DFT results

PdAuCu2In4Sn8 [C2/m] by PET-OMat-S (machine-learned potential) => ΔEf -0.02 eV/atom
moissanite-6H (SiC), Mo-on-Si substitution (site 1 of 3), x_Mo = 4.17% by HSE06 => computed electronic gap between occupied and empty levels 0.931 eV, net spin magnetisation per cell 2 μB, largest local magnetic moment (spin contribution) 1.109 μB
Ga₂SeSTe [Cc] by WC => ΔEf -0.52 eV/atom
Au₈Ag, (110)-oriented slab, ~12 Å slab cut parallel to {100} of the cubic parent structure, with Pt occupying the outermost Au sites by HSEsol => computed band gap 0.00 eV
Y2LuScO6 [P-6m2], (11-20) surface, 7.2 Å film by HSE06 => E_vac − E_VBM 5.55 eV
(110)-oriented Ag₂GeTe₃ surface [Cmc2₁], film thickness 6.6 Å by r2SCAN => surface formation energy 0.21 J m-2
(112̄0)-oriented Ba₂AuCu surface [R3m], film thickness 6.8 Å by r²SCAN+D4 => N(E) within ~0.2 eV of EF 0.658 states/eV per atom
CsIF [I4/mmm] by CHGNet 0.3.0+D3(BJ) (machine-learned potential) (remark: doubtful: it relaxed to a cell whose proportions differ from the given one's by over 8%) => atomic volume 34.2 Å3/atom
YNiP [P6₃/mmc], neutral interstitial C, supercell size: 36 atoms, reference: pure elements by PBEsol => energy of formation 1.84 eV
InRhF₆ [C2/m] by rVV10 => ΔEf -2.06 eV/atom
Ni₄InSn₆ [I4̄2m] by LDA (remark: doubtful: it includes the strain energy of another functional's geometry) => ΔEf -0.02 eV/atom
AuCu5Sn5Bi [P1], neutral Au interstitial, 24-atom cell by rev-vdW-DF2 => N(E) within ~0.4 eV of EF 0.350 states/eV per atom
Li2Ta3N5 [C2/m], (110) surface, 7.7 Å film by PBEsol => N(E) within ~0.2 eV of EF 0.094 states/eV per atom
MoPd₂ [I4/mmm], neutral interstitial O, 27-atom simulation cell by r2SCAN => max. displacement of host atoms 0.217 Å
La₂SbTe₃ [P4/nmm], P-on-Te substitution (site 1 of 3), x_P = 16.7% by AM05 => N(E) within ~0.4 eV of EF 0.240 states/eV per atom
AgPt₃AlGa [Pmc2₁] by HSE06 => computed band gap 0.00 eV
La₂Ir₄InAs₃ [P4̄m2], neutral interstitial He, 30-atom simulation cell by optPBE-vdW => N(E) within ~0.4 eV of EF 0.502 states/eV per atom
Ti₃Rh₂Pt₂ [C2/m], Al-on-Pt substitution, 1 out of 8 by BEEF-vdW (remark: doubtful: it includes the strain energy of another functional's geometry) => energy of substitution 0.42 eV
(112̄0)-oriented SrMnF₆ surface [R3̄m], film thickness 3.6 Å by PBEsol => E_vac − E_VBM 7.81 eV
ordered Zn₀.₆₂₅Cd₀.₃₇₅S₀.₂₅Se₀.₅Te₀.₂₅ [Cm] by LDA => computed band gap 0.25 eV
(010)-oriented RbTlCdSe₂ surface [C2/m], film thickness 4.4 Å by HSE06 => E_vac − E_CBM 1.60 eV
HfSnSSe₃ [P3m1], As-on-S substitution (next to 3 Sn), 1 out of 6 by r²SCAN+D3(BJ) => unit-cell edge length a 3.768 Å, c-axis length 24.31 Å, average nearest-neighbor distance at the 3-coordinate dopant site 2.675 Å, relative change in volume per atom -0.324 %
Y6RuIn2 [P31m], Sn substituting for In, 1 in 6 by HSE06 (remark: doubtful: the cells may differ in a second way, such as a distortion that only some of them made, so their differences needn't come from the stated change) => N(E) within ~0.4 eV of EF 0.772 states/eV per atom
MgAu₂F₈ [C2/m], two-dimensional structure, layer count 2 by rVV10 => cleavage energy Ecl 0.37 J m-2